compound; space group; theory; maximum site-projected spin moment [μB]
monoclinic CrNbAs2Cl2; P2/m; HSE06; 2.524